Simulation summary

[DFT-r2SCAN] Ir₂LaP [No. 63]: absorptive part ε2 of the interband dielectric function averaged from 800 to 2500 nm = 21
[DFT-r2SCAN] Hf₂PZn [No. 11]: absorptive part ε2 of the interband dielectric function averaged from 800 to 2500 nm = 24
[DFT-r2SCAN] EuGa4 [I4/mmm]: absorptive part ε2 of the interband dielectric function averaged from 800 to 2500 nm = 36
[DFT-r2SCAN] AgMg₃ [No. 59]: absorptive part ε2 of the interband dielectric function averaged from 800 to 2500 nm = 26
[DFT-r2SCAN] Ge₄Sc₃Zn₄ [No. 12]: absorptive part ε2 of the interband dielectric function averaged from 800 to 2500 nm = 38
[DFT-r2SCAN] B₃HfV [No. 63]: absorptive part ε2 of the interband dielectric function averaged from 800 to 2500 nm = 38
[DFT-r2SCAN] CoNTi₃ [No. 63]: absorptive part ε2 of the interband dielectric function averaged from 800 to 2500 nm = 38
[DFT-r2SCAN] Sc2RuAl [P4/mmm]: absorptive part ε2 of the interband dielectric function averaged from 800 to 2500 nm = 18